Relaxed structures from a DFT study of Nb on Zr's site next to Y on Zr's site in ZrO2 (P21/c)

They can include metastable forms and reference structures, such as a clean host or a free molecule. Learned potentials proposed many of the starting structures, and made any amorphous part.

A periodic cell (NbO96YZr46), relaxed in r2SCAN:
144
Lattice="-4.2817 -10.4501 -5.2588 4.2817 -10.4501 5.2588 -11.1779 5.2251 5.2588" pbc="T T T"
Zr -3.379 -10.239 -3.731
O -4.937 -9.11 -2.754
O -4.463 -11.79 -2.517
O -4.479 -6.562 -2.505
O -2.636 -14.811 -1.807
O -7.801 -9.605 -1.776
O -2.622 -9.572 -1.816
O -2.615 -4.334 -1.818
Zr -6.057 -10.67 -1.527
Zr -6.065 -5.451 -1.523
Zr -3.811 -13.283 -1.103
Zr -8.976 -8.061 -1.096
Zr -3.817 -8.06 -1.104
O -1.966 -17.398 -0.78
O -7.239 -12.193 -0.815
O -2.075 -12.191 -0.814
O -12.4 -6.962 -0.81
O -7.243 -6.972 -0.817
O -2.089 -6.956 -0.816
O -0.265 -19.721 -0.181
O -5.396 -14.38 -0.124
O -0.232 -14.411 -0.108
O -10.555 -9.183 -0.104
O -5.395 -9.177 -0.121
O -0.232 -9.183 -0.134
O -10.546 -3.958 -0.119
O -5.391 -3.954 -0.123
O -0.241 -3.96 -0.113
O -4.911 -11.71 0.112
O -10.071 -6.494 0.121
O -4.923 -6.491 0.117
O -3.065 -13.936 0.818
O -8.228 -8.701 0.831
O -3.064 -8.717 0.81
O -13.4 -3.484 0.811
O -8.22 -3.48 0.821
O -3.052 -3.478 0.785
Zr -1.346 -18.056 1.114
Zr -6.487 -12.84 1.098
Zr -1.34 -12.843 1.107
Zr -11.641 -7.619 1.109
Zr -6.49 -7.619 1.106
Zr -1.336 -7.615 1.1
Zr -11.649 -2.397 1.094
Zr -6.487 -2.385 1.103
Zr -1.327 -2.396 1.122
Zr 0.907 -15.461 1.527
Zr -4.268 -15.447 1.527
Zr -9.404 -10.23 1.526
Zr -4.247 -10.23 1.527
Zr 0.904 -10.246 1.511
Zr -9.405 -5.004 1.524
Zr -4.257 -5 1.52
Zr 0.89 -5.015 1.532
Zr -4.258 0.229 1.536
O -2.529 -16.544 1.819
O -7.673 -11.319 1.807
O -2.523 -11.334 1.818
O -12.83 -6.096 1.812
O -7.676 -6.094 1.813
O -2.571 -6.114 1.808
O -7.674 -0.869 1.816
O -2.521 -0.893 1.815
O -5.835 -14.331 2.511
O -0.676 -14.33 2.522
O -0.659 -9.155 2.467
O -10.971 -9.099 2.514
O -5.827 -9.108 2.511
O -10.984 -3.879 2.502
O -5.838 -3.877 2.512
O -0.683 -3.854 2.515
O -5.836 1.351 2.545
O -10.498 -11.809 2.736
O -5.346 -11.798 2.743
O -0.173 -11.801 2.746
O -10.502 -6.567 2.749
O -0.26 -6.496 2.674
O -10.5 -1.347 2.739
O -5.355 -1.346 2.747
O -5.357 -17.018 2.755
O -5.358 -6.566 2.752
O -8.657 -14.797 3.441
O -3.5 -9.576 3.446
O -3.509 -4.333 3.43
O -3.507 -14.8 3.454
O 1.788 -9.695 3.456
O -8.659 -9.586 3.456
O -8.662 -4.357 3.452
O -8.661 0.863 3.459
Zr -6.928 -15.898 3.732
Zr -12.06 -10.668 3.74
Zr -6.926 -10.678 3.73
Zr -1.762 -10.662 3.742
Zr -12.076 -5.441 3.731
Zr -6.927 -5.442 3.735
Zr -1.791 -5.436 3.727
Zr -12.072 -0.223 3.731
Zr -6.924 -0.219 3.74
Zr -9.853 -13.29 4.149
Zr 0.446 -13.295 4.144
Zr -9.843 -2.829 4.15
Zr -4.686 -13.28 4.158
Zr -9.838 -8.058 4.154
Zr -4.688 -8.059 4.155
Y 0.463 -8.02 4.161
Zr -4.695 -2.825 4.156
Zr -9.834 2.383 4.171
O -8.105 -12.209 4.429
O -2.953 -12.185 4.447
O 2.253 -12.153 4.388
O -8.113 -6.961 4.449
O -2.97 -6.966 4.44
O -8.108 -1.749 4.447
O -6.273 -9.187 5.139
O -6.268 -3.955 5.145
O -1.184 -9.232 5.206
O -10.868 -11.733 5.395
O -5.787 -11.72 5.374
O -0.603 -11.737 5.369
O -10.926 -6.493 5.38
O -5.789 -6.496 5.394
O -0.695 -6.439 5.401
O -10.931 -1.273 5.356
O -5.786 -1.267 5.376
O -10.963 3.961 5.357
O -9.089 -8.7 6.081
O -3.962 -8.701 6.086
O -9.103 -3.484 6.095
O -3.941 -3.489 6.075
O -9.101 1.755 6.085
O 1.245 -8.733 6.17
Zr -7.352 -7.636 6.357
Zr -2.213 -7.626 6.368
Zr -7.369 -2.396 6.367
Zr -5.121 -10.235 6.785
Zr -5.125 -4.997 6.788
O -8.534 -11.317 7.07
O -8.495 -6.086 7.095
O -3.419 -6.112 7.087
O -8.551 -0.874 7.072
O -6.687 -9.095 7.775
O -6.729 -3.913 7.781
O -6.272 -6.538 8.057
Nb -7.816 -5.481 8.99

A periodic cell (NbO96YZr46, charge -1, net moment 1 μB), relaxed in r2SCAN:
144
Lattice="-4.2817 -10.4501 -5.2588 4.2817 -10.4501 5.2588 -11.1779 5.2251 5.2588" pbc="T T T"
Zr -3.373 -10.233 -3.728
O -4.96 -9.113 -2.727
O -4.481 -11.794 -2.492
O -4.481 -6.582 -2.519
O -2.632 -14.803 -1.809
O -7.787 -9.576 -1.816
O -2.623 -9.583 -1.804
O -2.653 -4.394 -1.797
Zr -6.052 -10.672 -1.524
Zr -6.05 -5.446 -1.535
Zr -3.812 -13.28 -1.096
Zr -8.971 -8.057 -1.104
Zr -3.819 -8.065 -1.103
O -2.075 -17.445 -0.84
O -7.24 -12.193 -0.821
O -2.079 -12.183 -0.809
O -12.384 -6.972 -0.824
O -7.235 -6.971 -0.827
O -2.079 -6.988 -0.823
O -5.392 -14.401 -0.116
O -0.248 -14.393 -0.118
O -10.544 -9.187 -0.117
O -5.403 -9.185 -0.111
O -0.22 -9.196 -0.091
O -10.537 -3.959 -0.113
O -5.41 -3.967 -0.111
O -0.237 -3.974 -0.109
O -0.181 -19.561 -0.046
O -4.917 -11.718 0.124
O -10.062 -6.495 0.116
O -4.911 -6.499 0.107
O -3.062 -13.926 0.824
O -8.223 -8.705 0.818
O -3.083 -8.709 0.819
O -13.324 -3.504 0.821
O -8.225 -3.474 0.826
O -3.092 -3.499 0.856
Zr -1.323 -18.079 1.098
Zr -6.493 -12.843 1.105
Zr -1.315 -12.819 1.108
Zr -11.645 -7.619 1.101
Zr -6.489 -7.62 1.097
Zr -1.342 -7.622 1.105
Zr -11.631 -2.392 1.11
Zr -6.491 -2.39 1.101
Zr -1.344 -2.4 1.099
Zr 0.903 -15.451 1.527
Zr -4.245 -15.447 1.527
Zr -9.408 -10.23 1.53
Zr -4.256 -10.232 1.535
Nb 0.89 -10.203 1.543
Zr -9.403 -5.007 1.527
Zr -4.264 -5.014 1.526
Zr 0.901 -5.004 1.523
Zr -4.251 0.222 1.523
O -2.522 -16.544 1.799
O -7.674 -11.319 1.808
O -2.539 -11.33 1.82
O -12.814 -6.102 1.822
O -7.665 -6.085 1.792
O -2.525 -6.099 1.812
O -7.675 -0.863 1.809
O -2.519 -0.866 1.81
O -5.825 -14.326 2.516
O -0.678 -14.33 2.508
O -10.984 -9.1 2.515
O -5.837 -9.105 2.514
O -0.768 -9.099 2.509
O -10.977 -3.881 2.528
O -5.831 -3.879 2.514
O -0.675 -3.886 2.519
O -5.831 1.346 2.515
O -5.343 -17.021 2.747
O -0.195 -11.79 2.739
O -10.491 -6.568 2.745
O -5.348 -6.577 2.734
O -0.2 -6.565 2.743
O -10.496 -1.347 2.749
O -5.351 -1.343 2.746
O -10.498 -11.767 2.753
O -5.355 -11.794 2.751
O -8.657 -9.584 3.442
O 1.471 -9.608 3.376
O -8.653 -4.361 3.446
O -8.661 0.873 3.449
O -8.651 -14.81 3.455
O -3.505 -14.808 3.452
O -3.521 -9.591 3.46
O -3.516 -4.369 3.463
Zr -6.923 -15.894 3.733
Zr -12.078 -10.668 3.738
Zr -6.923 -10.663 3.736
Zr -1.763 -10.664 3.722
Zr -12.065 -5.448 3.742
Zr -6.922 -5.447 3.728
Zr -1.778 -5.438 3.732
Zr -12.08 -0.225 3.733
Zr -6.932 -0.218 3.729
Zr 0.432 -8.044 4.146
Zr -9.826 -13.273 4.164
Zr -4.684 -13.278 4.159
Zr 0.47 -13.287 4.168
Zr -9.838 -8.056 4.158
Zr -4.692 -8.057 4.157
Zr -9.839 -2.839 4.159
Zr -4.691 -2.835 4.156
Zr -9.858 2.406 4.152
O -8.099 -12.185 4.446
O -2.955 -12.196 4.441
O -8.084 -6.998 4.4
O -2.951 -6.976 4.435
O -8.11 -1.749 4.437
O 2.178 -12.296 4.474
O -6.262 -9.183 5.145
O -6.264 -3.956 5.133
O -1.123 -9.176 5.153
O -5.776 -6.481 5.346
O -10.936 -11.694 5.373
O -5.776 -11.714 5.378
O -0.635 -11.715 5.376
O -10.907 -6.483 5.374
O -0.637 -6.483 5.376
O -10.935 -1.277 5.377
O -5.786 -1.27 5.376
O -10.893 3.918 5.43
O -9.085 -8.738 6.063
O -3.945 -8.696 6.086
O 1.227 -8.727 6.053
O -9.101 -3.505 6.076
O -3.936 -3.479 6.075
O -9.078 1.725 6.075
Zr -7.373 -7.593 6.357
Zr -2.211 -7.614 6.364
Zr -7.358 -2.389 6.362
Zr -5.133 -10.219 6.791
Zr -5.125 -5.01 6.782
O -8.618 -6.12 6.958
O -8.545 -11.333 7.073
O -3.371 -6.076 7.059
O -8.548 -0.878 7.071
O -6.641 -3.819 7.747
O -6.721 -9.117 7.779
O -6.161 -6.61 7.941
Y -7.803 -5.411 8.986

A periodic cell (NbO96YZr46, charge +1, net moment 1 μB), relaxed in HSEsol:
144
Lattice="-4.2413 -10.3586 -5.1965 4.2413 -10.3586 5.1965 -11.0873 5.1793 5.1965" pbc="T T T"
Zr -3.342 -10.145 -3.679
O -4.88 -8.997 -2.704
O -4.459 -11.677 -2.51
O -4.408 -6.478 -2.485
O -2.619 -14.682 -1.786
O -7.765 -9.534 -1.754
O -2.611 -9.506 -1.779
O -2.592 -4.298 -1.773
Zr -6.007 -10.543 -1.515
Zr -6.01 -5.411 -1.503
Zr -3.787 -13.16 -1.091
Zr -8.908 -7.986 -1.067
Zr -3.773 -7.982 -1.073
O -7.16 -12.097 -0.857
O -2.06 -12.092 -0.808
O -12.286 -6.911 -0.812
O -7.181 -6.916 -0.8
O -2.055 -6.906 -0.818
O -1.93 -17.241 -0.743
O -0.269 -19.518 -0.157
O -5.347 -14.263 -0.115
O -0.221 -14.274 -0.098
O -10.471 -9.105 -0.087
O -5.351 -9.099 -0.111
O -0.232 -9.1 -0.118
O -10.46 -3.926 -0.112
O -5.344 -3.933 -0.11
O -0.248 -3.902 -0.1
O -4.87 -11.605 0.096
O -9.991 -6.438 0.114
O -4.881 -6.437 0.105
O -3.034 -13.833 0.804
O -8.167 -8.616 0.833
O -3.045 -8.626 0.812
O -8.166 -3.455 0.804
O -13.302 -3.427 0.815
O -3.051 -3.39 0.815
Zr -1.186 -17.84 1.102
Zr -6.426 -12.727 1.072
Zr -1.33 -12.736 1.089
Zr -11.544 -7.554 1.095
Zr -6.439 -7.552 1.096
Zr -1.321 -7.547 1.08
Zr -11.545 -2.375 1.078
Zr -6.462 -2.392 1.081
Zr -1.314 -2.369 1.087
Zr -4.233 -15.322 1.508
Zr 0.928 -15.289 1.52
Zr 0.892 -10.161 1.503
Zr -9.327 -10.145 1.513
Zr -4.212 -10.146 1.513
Zr -9.338 -4.968 1.515
Zr -4.227 -4.959 1.511
Zr 0.88 -4.96 1.514
Zr -4.327 0.144 1.561
O -2.483 -0.746 1.697
O -2.526 -16.493 1.8
O -7.598 -11.207 1.768
O -2.496 -11.229 1.796
O -12.721 -6.031 1.784
O -7.611 -6.033 1.792
O -2.536 -6.034 1.769
O -7.6 -0.854 1.792
O -5.78 -14.207 2.481
O -0.672 -14.207 2.5
O -0.656 -9.073 2.451
O -10.879 -9.017 2.494
O -5.772 -9.028 2.493
O -10.899 -3.846 2.483
O -5.792 -3.84 2.497
O -0.68 -3.812 2.488
O -5.812 1.339 2.532
O -0.258 -6.439 2.631
O -5.315 -16.875 2.715
O -10.416 -11.709 2.697
O -5.303 -11.697 2.695
O -0.176 -11.697 2.715
O -10.421 -6.509 2.711
O -5.313 -6.506 2.708
O -10.408 -1.338 2.696
O -5.319 -1.337 2.71
O -8.59 -14.68 3.405
O -3.473 -14.687 3.4
O -8.594 -9.514 3.427
O -3.47 -9.503 3.415
O -8.598 -4.322 3.417
O -3.497 -4.321 3.408
O -8.608 0.84 3.431
O 1.764 -9.615 3.454
Zr -6.868 -15.758 3.684
Zr -11.961 -10.558 3.685
Zr -6.866 -10.579 3.679
Zr -1.751 -10.568 3.694
Zr -11.978 -5.392 3.69
Zr -6.872 -5.39 3.688
Zr -1.778 -5.385 3.677
Zr -11.96 -0.213 3.684
Zr -6.892 -0.216 3.713
Zr -9.754 -13.172 4.091
Zr -4.656 -13.168 4.099
Zr 0.437 -13.173 4.102
Zr -9.755 -7.979 4.107
Zr -4.651 -7.986 4.107
Y 0.471 -7.928 4.076
Zr -9.77 -2.805 4.107
Zr -4.66 -2.808 4.12
Zr -9.754 2.372 4.119
O 2.241 -12.061 4.318
O -8.025 -12.115 4.364
O -2.932 -12.096 4.381
O -8.04 -6.901 4.397
O -2.926 -6.925 4.375
O -8.044 -1.747 4.399
O -6.22 -9.105 5.088
O -6.22 -3.923 5.103
O -1.11 -9.149 5.179
O -0.633 -11.65 5.305
O -10.744 -11.598 5.32
O -5.738 -11.618 5.297
O -10.843 -6.431 5.313
O -5.734 -6.437 5.318
O -0.674 -6.399 5.33
O -5.746 -1.258 5.305
O -10.842 -1.247 5.282
O -10.879 3.954 5.268
O -9.018 -8.585 6.024
O -3.93 -8.621 6.017
O -9.046 -3.441 6.044
O -3.916 -3.439 6.007
O -9.04 1.757 6.016
O 1.303 -8.703 6.144
Zr -7.281 -7.56 6.28
Zr -2.202 -7.557 6.288
Zr -7.314 -2.38 6.295
Zr -5.085 -10.15 6.703
Zr -5.087 -4.956 6.709
O -8.446 -11.191 6.978
O -8.416 -6.006 7.019
O -3.384 -6.042 6.988
O -8.483 -0.857 6.991
O -6.632 -9.011 7.69
O -6.682 -3.886 7.709
O -6.219 -6.479 7.946
Nb -7.748 -5.427 8.88

A periodic cell (NbO96YZr46), relaxed in HSEsol:
144
Lattice="-4.2413 -10.3586 -5.1965 4.2413 -10.3586 5.1965 -11.0873 5.1793 5.1965" pbc="T T T"
Zr -3.349 -10.15 -3.683
O -4.892 -9.03 -2.711
O -4.424 -11.688 -2.498
O -4.439 -6.506 -2.484
O -2.618 -14.693 -1.778
O -2.605 -9.499 -1.787
O -2.597 -4.306 -1.789
O -7.741 -9.532 -1.746
Zr -6.003 -10.575 -1.513
Zr -6.01 -5.401 -1.509
Zr -3.78 -13.165 -1.087
Zr -8.9 -7.988 -1.08
Zr -3.785 -7.987 -1.087
O -1.938 -17.262 -0.782
O -7.172 -12.096 -0.812
O -2.05 -12.095 -0.812
O -12.288 -6.911 -0.808
O -7.174 -6.921 -0.815
O -2.064 -6.906 -0.814
O -0.263 -19.547 -0.169
O -5.349 -14.255 -0.114
O -0.229 -14.284 -0.099
O -10.464 -9.103 -0.095
O -5.348 -9.098 -0.111
O -0.228 -9.103 -0.123
O -10.456 -3.923 -0.108
O -5.344 -3.92 -0.113
O -0.238 -3.924 -0.104
O -4.87 -11.607 0.101
O -9.987 -6.436 0.11
O -4.882 -6.433 0.107
O -3.047 -13.804 0.815
O -8.166 -8.614 0.829
O -3.045 -8.631 0.807
O -13.294 -3.441 0.81
O -8.158 -3.44 0.818
O -3.032 -3.438 0.783
Zr -1.332 -17.901 1.097
Zr -6.431 -12.73 1.081
Zr -1.328 -12.733 1.09
Zr -11.541 -7.554 1.092
Zr -6.435 -7.554 1.09
Zr -1.323 -7.551 1.083
Zr -11.55 -2.377 1.078
Zr -6.432 -2.366 1.086
Zr -1.316 -2.375 1.102
Zr -4.234 -15.314 1.512
Zr 0.897 -15.326 1.513
Zr 0.894 -10.158 1.498
Zr -9.327 -10.142 1.511
Zr -4.214 -10.143 1.512
Zr -9.328 -4.961 1.51
Zr -4.224 -4.958 1.506
Zr 0.881 -4.971 1.517
Zr -4.225 0.226 1.521
O -2.501 -16.388 1.788
O -7.603 -11.209 1.779
O -2.497 -11.225 1.789
O -2.544 -6.052 1.781
O -12.716 -6.032 1.782
O -7.606 -6.031 1.785
O -7.605 -0.852 1.788
O -2.496 -0.876 1.787
O -0.656 -9.077 2.444
O -5.787 -14.205 2.491
O -0.671 -14.204 2.5
O -10.879 -9.019 2.492
O -5.78 -9.027 2.49
O -10.892 -3.845 2.482
O -5.79 -3.843 2.491
O -0.678 -3.821 2.493
O -5.788 1.339 2.522
O -0.26 -6.442 2.635
O -5.314 -16.87 2.714
O -10.412 -11.708 2.695
O -5.304 -11.695 2.702
O -0.175 -11.699 2.704
O -10.417 -6.511 2.707
O -5.315 -6.51 2.711
O -10.414 -1.336 2.698
O -5.313 -1.335 2.706
O -8.594 -14.679 3.408
O -3.487 -14.681 3.42
O 1.767 -9.621 3.424
O -8.595 -9.513 3.423
O -3.479 -9.503 3.412
O -8.597 -4.33 3.418
O -3.488 -4.306 3.397
O -8.597 0.844 3.425
Zr -6.871 -15.756 3.684
Zr -11.96 -10.574 3.692
Zr -6.87 -10.583 3.682
Zr -1.748 -10.567 3.693
Zr -11.975 -5.392 3.683
Zr -6.869 -5.393 3.687
Zr -1.777 -5.387 3.68
Zr -11.971 -0.219 3.684
Zr -6.866 -0.216 3.693
Zr -9.775 -13.172 4.105
Zr -4.651 -13.162 4.112
Zr 0.44 -13.175 4.098
Zr -9.76 -7.986 4.109
Zr -4.653 -7.987 4.109
Y 0.457 -7.949 4.114
Zr -9.765 -2.803 4.104
Zr -4.66 -2.799 4.111
Zr -9.755 2.364 4.123
O 2.236 -12.055 4.328
O -8.035 -12.112 4.369
O -2.926 -12.089 4.387
O -8.042 -6.909 4.391
O -2.943 -6.914 4.381
O -8.037 -1.744 4.388
O -6.223 -9.108 5.087
O -6.218 -3.921 5.095
O -1.176 -9.15 5.15
O -10.781 -11.626 5.322
O -5.744 -11.616 5.301
O -0.604 -11.632 5.297
O -10.839 -6.435 5.308
O -5.745 -6.438 5.321
O -0.696 -6.38 5.329
O -10.843 -1.26 5.284
O -5.743 -1.256 5.305
O -10.879 3.933 5.278
O -9.024 -8.612 6.017
O -3.939 -8.615 6.021
O -9.037 -3.443 6.031
O -3.92 -3.448 6.011
O -9.037 1.753 6.021
O 1.224 -8.646 6.108
Zr -7.293 -7.571 6.278
Zr -2.197 -7.56 6.288
Zr -7.311 -2.377 6.288
Zr -5.084 -10.147 6.707
Zr -5.088 -4.956 6.712
O -8.46 -11.207 6.978
O -8.42 -6.02 7.008
O -3.389 -6.048 6.996
O -8.476 -0.854 6.98
O -6.636 -9.016 7.69
O -6.683 -3.884 7.701
O -6.226 -6.484 7.951
Nb -7.753 -5.431 8.878

A periodic cell (NbO96YZr46, charge -1, net moment 1 μB), relaxed in HSEsol:
144
Lattice="-4.2413 -10.3586 -5.1965 4.2413 -10.3586 5.1965 -11.0873 5.1793 5.1965" pbc="T T T"
Zr -3.343 -10.146 -3.68
O -4.915 -9.032 -2.687
O -4.442 -11.692 -2.471
O -4.442 -6.524 -2.497
O -2.615 -14.684 -1.78
O -7.726 -9.503 -1.787
O -2.606 -9.509 -1.775
O -2.636 -4.365 -1.768
Zr -5.998 -10.577 -1.51
Zr -5.996 -5.396 -1.52
Zr -3.781 -13.162 -1.08
Zr -8.895 -7.985 -1.087
Zr -3.787 -7.992 -1.086
O -2.051 -17.302 -0.837
O -7.172 -12.097 -0.819
O -2.056 -12.086 -0.807
O -12.272 -6.921 -0.821
O -7.167 -6.92 -0.824
O -2.054 -6.936 -0.821
O -5.345 -14.276 -0.106
O -0.244 -14.269 -0.108
O -10.453 -9.107 -0.107
O -5.355 -9.106 -0.102
O -0.217 -9.116 -0.082
O -10.447 -3.925 -0.104
O -5.363 -3.932 -0.102
O -0.234 -3.941 -0.099
O -0.179 -19.392 -0.038
O -4.876 -11.614 0.114
O -9.978 -6.437 0.107
O -4.871 -6.44 0.098
O -3.043 -13.795 0.82
O -8.16 -8.618 0.816
O -3.064 -8.621 0.817
O -13.218 -3.464 0.817
O -8.162 -3.434 0.823
O -3.074 -3.456 0.854
Zr -1.312 -17.922 1.081
Zr -6.437 -12.732 1.088
Zr -1.304 -12.709 1.091
Zr -11.546 -7.554 1.084
Zr -6.434 -7.554 1.081
Zr -1.33 -7.557 1.088
Zr -11.532 -2.373 1.093
Zr -6.435 -2.37 1.085
Zr -1.331 -2.381 1.084
Zr -4.213 -15.313 1.512
Zr 0.892 -15.318 1.512
Zr -9.332 -10.142 1.515
Zr -4.223 -10.144 1.52
Nb 0.877 -10.116 1.527
Zr -9.326 -4.964 1.513
Zr -4.23 -4.971 1.512
Zr 0.892 -4.962 1.509
Zr -4.218 0.218 1.508
O -2.495 -16.388 1.772
O -7.604 -11.209 1.78
O -2.513 -11.222 1.791
O -12.701 -6.039 1.794
O -7.595 -6.021 1.764
O -2.498 -6.035 1.783
O -7.606 -0.846 1.781
O -2.493 -0.848 1.781
O -5.777 -14.2 2.494
O -0.673 -14.204 2.487
O -10.892 -9.019 2.494
O -5.788 -9.024 2.493
O -0.761 -9.018 2.486
O -0.67 -3.852 2.498
O -10.885 -3.846 2.505
O -5.783 -3.845 2.492
O -5.782 1.335 2.494
O -5.3 -16.873 2.706
O -10.412 -11.665 2.711
O -5.313 -11.691 2.709
O -0.196 -11.688 2.698
O -10.405 -6.511 2.704
O -5.307 -6.52 2.694
O -0.201 -6.509 2.702
O -10.41 -1.335 2.709
O -5.309 -1.332 2.705
O 1.447 -9.536 3.347
O -8.584 -14.689 3.42
O -3.484 -14.688 3.418
O -8.593 -9.51 3.408
O -3.499 -9.516 3.425
O -8.588 -4.332 3.412
O -3.495 -4.341 3.428
O -8.596 0.856 3.415
Zr -6.866 -15.753 3.685
Zr -11.977 -10.573 3.69
Zr -6.866 -10.568 3.688
Zr -1.75 -10.569 3.674
Zr -11.964 -5.399 3.695
Zr -6.865 -5.398 3.68
Zr -1.764 -5.39 3.684
Zr -11.979 -0.221 3.686
Zr -6.875 -0.214 3.682
Zr -9.747 -13.156 4.118
Zr -4.649 -13.159 4.113
Zr 0.461 -13.168 4.122
Zr -9.759 -7.984 4.113
Zr -4.657 -7.985 4.112
Zr 0.425 -7.974 4.1
Zr -9.76 -2.813 4.115
Zr -4.656 -2.808 4.11
Zr -9.779 2.387 4.107
O -8.013 -6.947 4.34
O 2.166 -12.201 4.413
O -8.027 -12.088 4.386
O -2.927 -12.098 4.381
O -2.924 -6.924 4.375
O -8.039 -1.743 4.378
O -6.212 -9.104 5.092
O -1.116 -9.096 5.099
O -6.214 -3.922 5.08
O -10.849 -11.593 5.302
O -5.731 -11.611 5.306
O -0.634 -11.612 5.303
O -10.823 -6.425 5.302
O -5.733 -6.425 5.277
O -0.637 -6.425 5.304
O -10.848 -1.265 5.305
O -5.742 -1.258 5.303
O -10.804 3.883 5.36
O -9.018 -8.652 5.997
O -3.922 -8.611 6.02
O 1.204 -8.638 5.989
O -9.034 -3.465 6.012
O -3.913 -3.439 6.009
O -9.011 1.719 6.009
Zr -7.315 -7.527 6.279
Zr -2.196 -7.549 6.285
Zr -7.299 -2.371 6.284
Zr -5.096 -10.132 6.714
Zr -5.088 -4.967 6.705
O -8.544 -6.057 6.867
O -8.472 -11.223 6.982
O -3.342 -6.013 6.969
O -8.475 -0.86 6.981
O -6.669 -9.035 7.695
O -6.586 -3.784 7.662
O -6.116 -6.551 7.841
Y -7.746 -5.363 8.877
